Simulation summary

1. NbAg2 in P6/mmm, [0001], [1-100] shear strain component = +1.12%: DFT-HSE06 density of states within about 0.2 eV of the Fermi energy 0.208 states/eV per atom, Fermi-surface average of vF 6.545 10⁵ m/s, energy relative to the unstrained structure 0.278 meV per atom, shear stress 0.452 GPa
2. AuIn2SnBi in P3m1, (0001) plane strained biaxially by -1.5%: DFT-PBEsol density of states within about 0.2 eV of the Fermi energy 0.513 states/eV per atom, energy relative to the unstrained structure 2.146 meV per atom, mean in-plane stress σ∥ (positive = tensile) -0.767 GPa
3. TiCuB in P-3m1: DFT-HSE06 (remark: doubtful: the average over energy may be far from the value at the Fermi level itself, and can even change the other way) density of states within about 0.2 eV of the Fermi energy 0.304 states/eV per atom
4. Mn3Cr3Ge2 in R32: DFT-HSE06 density of states within about 0.2 eV of the Fermi energy 0.661 states/eV per atom